Calculated properties

Formula; Case; Method; Remark; Result
Al substituting for W at the coincidence interface of tetragonal WSi2(110) with N-terminated TiN(111); one solute per 0.71 nm² of interface, lattice-matched at 4:9 surface cells with a 0.2° twist, mismatch strain of 1.2% and 0.4% taken up by TiN; DFT (r2SCAN); "not checked against measurements; an idealized interface, with no sites tried inside the TiN; the fracture surfaces are metastable"; solute energy on the TiN fracture surface minus that on a substitutional site in bulk WSi2 -5.92 eV
substitutional Mn on an Si site at the coincidence interface between tetragonal WSi2(110) and Si-terminated cubic 3C-SiC(111); one solute per 0.71 nm² of interface, lattice-matched at 4:9 surface cells with a 0.2° twist, mismatch strain of -1.7% and -2.5% taken up by SiC; DFT (r2SCAN); "not checked against measurements; an idealized interface, with no sites tried inside the SiC; may not be fully relaxed"; fracture-surface segregation energy of a substitutional solute relative to bulk WSi2, solute on the WSi2 side (negative if bound) -1.40 eV